DFT results

According to HSE, tetragonal Cs$_2$KSnOF$_5$ (space group I4mm, No. 107) (-2.4% strain applied along the [110] axis) has a calculated smallest direct gap of 4.748 eV, an elastic strain energy of 2.424 meV atom⁻¹ and a uniaxial tensile stress (negative in compression) of -1.552 GPa.
At the HSE06+D3(BJ) level, rhombohedral Ti$_3$PtS$_8$ (space group R$\bar{3}$m, No. 166) (under 3 GPa) shows a calculated smallest direct gap of 0.588 eV.